{"formula": "bare Pt(111) slab", "case": "W atom (in Cl3W; bonded to 3 Cl, and to 3 Pt of the surface) of the adsorbed product of the step WCl4* → WCl3* + Cl* (earlier: WCl5 dissociates at its bond to Cl), surface concentration Γ = 0.94 nm⁻²", "xc": "r2SCAN ΔSCF on r2SCAN+rVV10 geometries", "remark": "its lab check passed, but had no case like this; the program warned about the relaxation's electronic state; its calibration, in a metal, may not carry over; the product may have lower forms; less sure for a transition metal in a compound", "core-level W 4f7/2 binding energy (from the Fermi level, calibrated to one measured line) [eV]": 33.14}
{"formula": "bare W(110) slab", "case": "surface W atom (bonded to 10 W, and to Ga of the adsorbate; level with the adsorbate-free surface's top heavy atom) beside intact adsorbed GaMe3, surface concentration Γ = 0.88 nm⁻²", "xc": "RPBE ΔSCF on r2SCAN+rVV10 geometries", "remark": "its lab check passed, but had no case like this; at best metastable, as a reacted form is lower", "core-level W 4f7/2 binding energy (from the Fermi level, calibrated to one measured line) [eV]": 31.10, "core-level W 4f7/2 binding-energy shift (relative to the substrate's own line) [eV]": -0.30}